Computed values

[HSE06 hybrid DFT] BaMnP [P4/nmm], (100) surface, 3.8 Å film (remark: doubtful: it includes the strain energy of another functional's geometry): surface energy γ = 0.68 J m-2